Simulation summary

- monoclinic HfO2 (P21/c), Ni on Hf's site, charge -1, spin 1/2, about C1 symmetry, nucleus: Hf with 7 O at 2.04 to 2.25 Å, 3.78 Å from the atom with the most spin: DD-PBE0 on HSE06 geometries (remark: hardly checked against measurements for such a metal; the ground state is unsure; the isotropic part lacks core polarization) ¹⁷⁷Hf Fermi contact hyperfine interaction -4.16 MHz, axial part (A∥ − A_iso)/2 of the ¹⁷⁷Hf hyperfine tensor -0.92 MHz
- α-aluminium oxide, Ge_{Al} defect, defect charge of -1: PBEsol (partly with r2SCAN force constants) + T-matrix (remark: not checked against measurements; the defect's scattering is probably a little low; a weak resonance can come from the cell's size) resonance frequency for phonon scattering 3.9 THz
- gaseous SiMe(NMe2)3, name: tris(dimethylamino)(methyl)silane: ωB97M-V//ωB97X-D3(BJ) cation relaxation energy (E_relaxed − E_neutral geometry) -0.68 eV
- a-InGaZnO4 at a low density of 5.24 g/cm³, Zn atom (bonded to 3 O; to 4 O without the defect; 2.29 Å from the defect) at an O vacancy (charge 0; the missing O was bonded to 1 In and 3 Zn; nearest metals Zn at 1.8 Å, In at 1.9 Å, Zn at 2.3 Å and Zn at 2.7 Å): HSE06 on r2SCAN geometries (remark: such values missed their lab check; a learned potential made the glass) ⁶⁷Zn NMR quadrupolar coupling parameter C_Q 50.0 MHz
- C at an interstitial site near the interface between (11-20)-oriented 4H-SiC and its SiO2 overlayer, in amorphous SiO2, 0.9 Å from interface 1, coordinated by 1 C and 2 Si in charge state +2 and by 1 C and 2 Si in charge state -2: TASK (remark: one site in one model; includes a wider rearrangement of the stack; its depth differs with its charge; the same calculation in HSE06 missed its lab check) effective correlation energy U_eff at charge state +1 0.35 eV
- porous organosilicate glass (SiCOH) with two methyl groups to three Si (modelled as Si27C18O45H54), reaction Si-O + NH3 → Si-NH2 + H-O of one molecule with one Si-O bond, at one 1.63 Å bond picked as typical, with the attacked Si bonded to 4 O, and the leaving O to 2 Si at an angle of 137° to the bond: r2SCAN+rVV10 (remark: barely checked against measurements; the glass is a bond-switching model; probably about 0.2 eV too low, to judge by coupled cluster on molecules) barrier height ΔE‡ relative to the infinitely separated molecule and glass 1.53 eV, energy barrier relative to the most stable pre-reaction complex at the bond 1.39 eV
- gas-phase dissociative electron attachment e⁻ + ZrMeF2 → ZrMeF⁻ + F: PBE0-D3(BJ)//ωB97X-D3(BJ) (remark: not checked against measurements) thermochemical threshold at 0 K 6.06 eV
- the reactant complex of the gas-phase reaction MoH2Cp2 + Si(OH)(NH2)3 → MoH(OSi(NH2)3)Cp2 + H2, singlet; second reactant: a molecular model of a silanol on nitride; surface modeled: silicon nitride: r2SCAN-D4//ωB97X-D3(BJ) (remark: not checked against measurements) ΔH(298 K) relative to separated reactants -36.3 kJ/mol
- layered hexagonal phase of GaN with a scandium cation fraction of 8.33%, constrained to stay flat, lattice-matched in plane to wurtzite (0001), biaxially strained by +3%, one SQS supercell (Ga44Sc4N48): r2SCAN+rVV10 (remark: not checked against measurements) lattice parameter a 3.302 Å, c-axis length 4.739 Å
- gas-phase dissociative ionization e⁻ + GaMe2(CH2tBu) → GaMe2 + CH2tBu⁺ (rearranged) + 2 e⁻: B2GP-PLYP-D3(BJ)//ωB97X-D3(BJ) (remark: not checked against measurements) thermochemical threshold at 0 K 9.56 eV
- dissociative ionization of gas-phase SnCl3I by electron impact to give SnCl2I⁺ + Cl + 2e⁻: ωB97M-V//ωB97X-D3(BJ) (remark: not checked against measurements) thermochemical threshold at 0 K 11.80 eV
- bare Pt(111), reaction MoCl5 → MoCl4* + Cl* at a full inhibitor layer of (dimethylamino)trimethylsilane (bound by SiMe3(NMe2) → SiC5H14N* + ½ H2; 1.8 per nm²), 1.67 nm² cell: rev-vdW-DF2//r2SCAN+rVV10 (remark: not checked against measurements; an unconfirmed saddle; its electronic state is in doubt; the inhibitors move aside, over an unknown barrier) ETS − E(separated reactants) -1.29 eV, ΔE‡ (from the adsorbed state) 0.18 eV, change in transition-state energy on inhibition, inhibited minus uninhibited, most favourable site on each surface 1.07 eV
- gas-phase dissociation TaF5(thf)⁺ (in loosely held pieces) → TaF4(thf)⁺ + F, thf: tetrahydrofuran: ωB97M-V//ωB97X-D3(BJ) (remark: not checked against measurements) ΔE_diss(0 K) 2.13 eV
- La,F-codoped polar orthorhombic HfO2 (Pca2₁) with La on 6.25% of cation sites and F on 3.12% of anion sites, fully relaxed, one Hf30La2O62F2 SQS, uniform shift-across (SA) switching path through Pbcm, O passing through the cation planes: r²SCAN (remark: the same calculation in r2SCAN+rVV10 missed its lab check; real films switch at far lower fields) Ec,int from the path's maximum slope, forward direction 18.5 MV/cm, intrinsic coercive field from max. dE/dP along the path, backward switching 17.7 MV/cm
- the gas-phase ligand exchange Al(CH3CH(CH3)O)(CH3)2 + AlH3 → AlH(CH3)2 + AlH2(CH3CH(CH3)O): collision-limit rate theory on ωB97M-V//ωB97X-D3(BJ) (remark: not checked against measurements; no saddle was found, and the real rate may be far lower; the pair may be trapped as a complex) log10 P_rxn per collision (upper limit, 100 °C, high-P limit) -0.2, log10 P_rxn per collision (upper limit, 200 °C, high-P limit) -0.1, log10 P_rxn per collision (upper limit, 300 °C, high-P limit) -0.1, log10 P_rxn per collision (upper limit, 400 °C, high-P limit) -0.1
- N_O in amorphous Ga-Zn oxide (Ga:Zn = 5:1), at an O site with original Ga–O bond lengths of 1.81, 1.87 and 1.96 Å: HISS (remark: a learned potential made the glass; not checked against measurements, and a related check on crystals missed; one site in one model) (+/-) charge transition level below the CBM 2.13 eV, (+/-) charge transition level above the VBM 2.26 eV
- the gas-phase dissociative electron attachment e⁻ + MoF2Cl3 → MoFCl3⁻ + F: B2GP-PLYP-D3(BJ)//ωB97X-D3(BJ) (remark: not checked against measurements) thermochemical threshold at 0 K 1.00 eV
- elementary step Zn(C2H5)F* + * → ZnF* + C2H5* on Ru(0001): harmonic transition-state theory on RPBE//rev-vdW-DF2 (remark: the saddle is mainly another motion than the bond's breaking) log₁₀ of the forward rate constant kf (s⁻¹) at 200 °C 8.4, log₁₀ of the forward rate constant kf (s⁻¹) at 300 °C 9.0, log₁₀ of the forward rate constant kf (s⁻¹) at 400 °C 9.5, log10 kb (s⁻¹ per site, unit coverages) at 300 °C 4.5, log10 of the reactive sticking coefficient at 300 °C -3.0
- gas-phase dissociative ionization e⁻ + SiMe2(OiPr) → SiMe2 + OiPr⁺ (rearranged) + 2 e⁻: r2SCAN-D4//ωB97X-D3(BJ) (remark: not checked against measurements) thermochemical threshold at 0 K 9.62 eV
- gas-phase dissociation SnH3Et⁺ (in loosely held pieces) → SnH2Et⁺ + H: ωB97M-V//ωB97X-D3(BJ) (remark: not checked against measurements) ΔE_diss(0 K) 1.64 eV
- zinc-blende gallium monophosphide, Mo_{Ga} defect, N_defect = 1e20 cm^-3, charge state -1, free-carrier scattering omitted: r2SCAN + T-matrix and Boltzmann transport (remark: this method missed its lab check on dopants that give free carriers; the defect's scattering is probably a little low) κph at T = 200 K 123 W m-1 K-1, κph at T = 400 K 59.4 W m-1 K-1, κph at T = 600 K 37.7 W m-1 K-1
- the reaction BH2F* → BHF* + H* on Mo(111): rev-vdW-DF2 (remark: not checked against measurements) reaction energy relative to isolated adsorbed species, without coadsorbate interactions -0.14 eV
- F_O in amorphous In-Zn oxide (In:Zn = 1:1), EF at CBM, vs. ½F2 and ½O2, original O-site coordination: 1 Zn (1.95 Å) + 2 In (2.05, 2.11 Å): r²SCAN (remark: a learned potential made the glass; not checked against measurements; one site in one model) formation energy in charge state +1 -1.40 eV
- charge-compensated Bi-doped tetragonal ZrO2 (P42/nmc) with Bi on 12.5% of cation sites and vacancies on 3.12% of O sites, cell and ions relaxed to zero stress, single Zr28Bi4O62 SQS cell: r²SCAN (remark: the same calculation in r2SCAN+rVV10 missed its lab check) total energy difference with respect to the polar Pca2_1 polymorph -17.1 meV per formula unit